When TaWGeSi3 (Amm2, orthorhombic) is calculated with DFT (r2SCAN), the density of electronic states g(E) within roughly 0.2 eV on either side of the Fermi level is 0.228 states/eV per atom.

We ran PET-OMAD-S (machine-learned potential) on Mg2Zn2Se3Te (Pm) and found that its minimum optical phonon frequency ω_min at the Γ point (imaginary modes negative) is 43.89 cm-1.

When Pr2PdO4 (I4/mmm, tetragonal) is calculated with DFT-PBEsol (remark: doubtful: the cells may be in different spin or electronic states, so their differences needn't come from the stated change), the volumetric mass density is 8.190 g/cm3, the average nearest-neighbour interatomic distance is 2.179 angstrom, the a is 3.985 angstrom, the unit-cell parameter c is 11.54 angstrom and the avg. NN distance at the Pd site (4 neighbors) is 1.993 angstrom.

We ran DFT-PBE on Be12Ti (I4/mmm, tetragonal) ((100) in-plane biaxial strain of +2.25%, no out-of-plane cell relaxation) and found that its average nearest-neighbour interatomic distance is 2.195 angstrom, its min. Ti–1NN distance is 2.559 angstrom and its longest Ti–X distance (X = first-shell neighbor) is 2.825 angstrom.

We ran PET-OMat-S (machine-learned potential) on Na2CoSiO4 (sodium cobalt orthosilicate) (C2/m, monoclinic) and found that its B0 is 121 GPa.

When VCo2Sn (Fm-3m, cubic) is calculated with DFT-PBE, the density of electronic states g(E) within roughly 0.2 eV on either side of the Fermi level is 0.915 states/eV per atom, the average vF is 1.668 10⁵ m/s, the spin polarization near EF is 89.56 % and the largest local magnetic moment (spin contribution) is 1.047 μ_B.

We ran DFT-PBEsol on PtFeNi6 (Fm-3m, cubic) (-0.75% isotropic strain within the (001) plane) and found that its magnetization M is 0.86 μB per atom.

We ran DFT (LDA) on CsRb3H2Br2 (I4/mmm) and found that its elastic stiffness constant C13 is 5.21 GPa, its elastic stiffness constant C33 is 41.95 GPa, its elastic stiffness constant C44 is 5.11 GPa, its ν (Hill average) is 0.285, its polycrystalline longitudinal sound velocity is 2.972 km/s and its shear sound speed (polycrystalline) is 1.631 km/s.